Formula  Symmetry  System  Theory  Remark  Result
molybdenum incorporated at one Si lattice site 5.3 Å beneath the ZrSi$_{2}$(021) surface (Si-terminated)  -  axes c < a < b, Mo relaxes off the site  rev-vdW-DF2  this method missed its lab check on pure metals  substitution energy (Mo taken from solid Mo, Si returned to solid Si) 2.78 eV
free-standing (011) slab of polar orthorhombic (Pca21) Hf$_{0.5}$Zr$_{0.5}$O$_{2}$ with 8 cation layers  -  polar axis c, Hf and Zr in alternate planes, with 1 × (3 O replaced by 2 N) on each face per 37 Å² cell  r2SCAN+rVV10  not checked against measurements  polar displacement in the film's middle as a share of the bulk's (along the bulk's direction) 49 %; polar displacement of the cations relative to the anions in the film's middle (in-plane magnitude) 0.189 Å; polar displacement of the cations relative to the anions in the film's middle (toward the positive face) 0.020 Å
Mo  Im-3m  Pt–vacancy pair moving on the Mo sublattice, path: the lowest for long-range travel  RPBE  a rival form or path lies close; the same calculation in PBEsol missed its lab check  lowest principal value of the saddle's elastic dipole less the ground state's orientation average (positive if it expands the crystal) -3.2 eV; middle principal value of the saddle's elastic dipole less the ground state's orientation average (positive if it expands the crystal) 0.9 eV; highest principal value of the saddle's elastic dipole less the ground state's orientation average (positive if it expands the crystal) 4.7 eV
IrSi(011) surface reaction cyclo[C(CH$_{2}$CH$_{3}$)(SiI$_{2}$)CHCHCHCH]* → cyclo[C(CH$_{2}$CH$_{3}$)(SiI)CHCHCHCH]* + I* (silicon termination, unit cell with b < a < c)  -  -  r2SCAN+rVV10//rev-vdW-DF2  not checked against measurements  reaction energy (each species adsorbed separately) -0.07 eV
HfO2/SiO2 on Si(001)  -  O atom (bonded to 2 Si at 1.61 to 1.70 Å with an angle of 160°; 1.7 Å from the defect's centre; at the Si/SiO2 interface at the channel's lower face) at a Si dangling bond (backed by two Si and one O) (charge -1; 0.1 Å into the Si from the Si/SiO2 interface at the channel's lower face) in a stack  r2SCAN ΔSCF on HSE06 geometries  atoms' shifts narrowly missed their lab check; one small model of the interface  core-level O 1s binding-energy shift (relative to the mean line inside the amorphous SiO2 on the channel's upper face without the defect) -2.21 eV
a-In–Ga–Zn–O with cation ratio In:Ga:Zn = 3:1:2  -  In atom (neighbours O at 2.12, 2.12, 2.14, 2.16 and 2.18 Å; nearest metal Zn at 3.00 Å), quenched, defect-free, sample ID 7  r2SCAN ΔSCF  not checked against measurements; a learned potential made the glass  core-level In 3d binding-energy shift (relative to its element's mean in the defect-free film) -0.05 eV
gaseous NiI2  -  name: nickel diiodide  ωB97M-V//ωB97X-D3(BJ)  the ion may have a lower form  change in the cation's energy on relaxing from the neutral's geometry (the cation is rearranged) -0.21 eV
AlHMe2 adsorbed on hydroxylated monoclinic ZrO2(-111), with 4.5 bridging OH per nm²  -  associative (non-dissociative) adsorption at 0.75 nm⁻²  r2SCAN+rVV10  not checked against measurements; counts from the monomer, though the vapour can be largely dimers; a bond of the surface opens  adsorption energy (negative if bound) -2.69 eV
baddeleyite-type HfO$_{2}$  -  complex formed by La on the Hf site and an O vacancy, charge -2, spin 1/2, on the O site with 3 Hf at a mean 2.08 Å, about C1 symmetry, nucleus: Hf with 7 O at 2.10 to 2.24 Å, 3.27 Å from the atom with the most spin  r2SCAN on HSE06 geometries  hardly checked against measurements for such a metal; the orbital term is left out, and may be large; the isotropic part lacks core polarization  isotropic ¹⁷⁷Hf hyperfine coupling a -16.6 MHz; axial ¹⁷⁷Hf hyperfine coupling b (A∥ = a + 2b) 4.00 MHz
amorphous InGaZnO4 with 6.9 OH per nm²  -  reaction O-H* + O-HfCl3* → (O)2HfCl2* + HCl (later ligand exchange; following O-H* + HfCl4 → O-HfCl3* + HCl; the grafted Hf is bonded to one O and one OH of the surface), 1.16 nm² cell  ωB97M-V//r2SCAN+rVV10  not checked against measurements; one patch of a glass that a learned potential made  reaction energy (to the separated products) 1.50 eV; reaction energy (to the separated products, at the best site found) 1.46 eV
4H-SiC  -  complex formed by F on the C site and a Si vacancy, C_h–Si_k site pair, total magnetization 1 μ_B (q = 0) and 0 μ_B (q = -1)  HISS  this method missed its lab check  transition level above valence band (0/-1) 2.40 eV; transition level below conduction band (0/-1) 1.28 eV
SiCl$_{3}$CH$_{2}$CHCH$_{2}$(ads) → SiCl$_{2}$CH$_{2}$CHCH$_{2}$(ads) + Cl(ads) on Si-terminated PtSi(011) (axes b < a < c)  -  -  RPBE//rev-vdW-DF2  -  activation barrier from the adsorbed reactant 1.15 eV; energy of the transition state relative to the gas-phase reactant 0.41 eV
amorphous Hf$_{2}$Si$_{2}$O$_{5}$N$_{2}$ network  -  reaction Hf-O + H2O → Hf-OH + H-O of one molecule with one Hf-O bond, for one typical Hf–O bond of length 2.36 Å, Hf bound to 6 O and 1 N, departing O bound to 3 Hf, Hf–O–Hf angles of 91° and 124° to this bond  r2SCAN+rVV10  not checked against measurements; a learned potential made the glass; the search is unsure in glasses with a metal  energy of the molecule beside the bond before it reacts (relative to the free gas and the empty glass) -0.35 eV
a-In–Ga–Zn–O with cation ratio In:Ga:Zn = 1:2:1  -  Zn atom (neighbours O at 1.87, 1.92, 2.08 and 2.44 Å; nearest metal Ga at 3.10 Å; 2.49 Å from the defect) at an O vacancy (charge +2; the missing O was bonded to 1 In, 2 Ga and 1 Zn; nearest metals Ga at 2.4 Å, Zn at 2.5 Å, In at 2.5 Å, Ga at 2.8 Å and Ga at 3.6 Å)  HSE06 ΔSCF on r2SCAN geometries  not checked against measurements; a learned potential made the glass; without the cell's charged background, about 0.2 eV higher per unit of positive charge  core-level Zn 2p binding-energy shift (relative to its element's mean in the defect-free film) 0.76 eV
a parallel bilayer of WS2 sliding from AbA BcB to AbA CaC stacking  -  at -1% biaxial strain, sites lettered from the bottom, anions in capitals  r2SCAN+rVV10  not checked against measurements  lattice constant (fixed at the lone layer's with this strain) 3.142 Å; change in the electrostatic potential step (vacuum above minus below) 100.1 mV; switchable 2D polarization (half the magnitude of the change in the vertical dipole per area) 0.443 pC/m; interlayer binding energy 21.84 meV/Å²; sliding barrier 13.24 meV per unit cell; sliding barrier per area 1.548 meV/Å²
bond scission of adsorbed PFO that gives PO* and F* on rhodium (111)  -  -  rev-vdW-DF2  this method missed its lab check  activation barrier from the adsorbed reactant 0.88 eV
ruthenium adatom on a (110)-oriented, Ru/Si-terminated surface of CsCl-structure RuSi  -  ideal truncation of the bulk crystal  r2SCAN  not checked against measurements; its lowest form is Ru on Si's site plus Si adatom; uses lower magnetic states in which it wasn't relaxed  Vineyard attempt frequency (across [001]) 0.80 THz; magnitude of the saddle's imaginary frequency (across [001]) 1.4 THz
single gas-phase pair of neutral Ba and W atoms  -  sign convention: + for a positive W end, state: lowest found  scalar-relativistic r2SCAN  -  dipole moment (0.9 Å apart) -5.81 D; dipole moment (1 Å apart) -4.65 D; dipole moment (1.1 Å apart) -3.22 D; dipole moment (1.2 Å apart) -1.68 D; dipole moment (1.3 Å apart) -1.08 D; dipole moment (1.4 Å apart) -1.25 D
beta-Si$_{3}$N$_{4}$  -  Sb on the Si site, overall spin moment 1 μB when the defect charge is 0, 0 μB when it is -1, metastable arrangement when it is -1  HISS  one charge is never the lowest (negative U); such barriers missed their lab check, and real ones can be far lower  classical capture barrier from the configuration-coordinate curves (electron capture at charge 0) 0.37 eV; Marcus capture barrier (electron capture at charge 0) 0.27 eV; Marcus capture barrier (hole capture at charge -1) 1.95 eV
gas-phase ion-pair formation e⁻ + ZrPhCl3 → ZrPhCl2⁺ (rearranged) + Cl⁻ + e⁻  -  -  B2GP-PLYP-D3(BJ)//ωB97X-D3(BJ)  not checked against measurements  thermochemical threshold energy at 0 K 8.27 eV
gas-phase dissociation SiH2(PMe3) → SiH(PMe3) + H  -  -  CCSD(T)//ωB97X-D3(BJ)  not checked against measurements  bond dissociation energy at 0 K 3.22 eV
gas-phase reaction Ga(iPr-amd) + H2O → Ga(OH) + HiPr-amd  -  iPr-amd: N,N'-diisopropylacetamidinato  transition-state theory on PBE0-D3(BJ)  not checked against measurements; the saddle lies below the separated products; the reactants first form a complex; the barrier from the reactants' complex may be much higher  log10 of the rate per molecule in s⁻¹ under 100 Pa of the co-reactant (200 °C) 3.3; log10 of the rate per molecule in s⁻¹ under 100 Pa of the co-reactant (300 °C) 3.0; log10 of the rate per molecule in s⁻¹ under 100 Pa of the co-reactant (400 °C) 2.8
cleavage of the MoFCl$_{3}$–Cl bond in gas-phase MoFCl$_{4}$  -  -  PBE0-D3(BJ)//ωB97X-D3(BJ)  not checked against measurements  bond dissociation energy at 0 K 2.09 eV
Si(100)-p(2×2) (clean, buckled dimers)  -  F atom (in F3Si; bonded to Si; one of 3 alike) of reacted SiF4 (split into F3Si (on Si) and F (on Si)), surface coverage 0.85 nm⁻²  PBEsol ΔSCF on r2SCAN+rVV10 geometries  not checked against measurements; other products may be lower  core-level F 1s binding-energy shift (relative to F bonded to Si in gaseous SiF4) -2.88 eV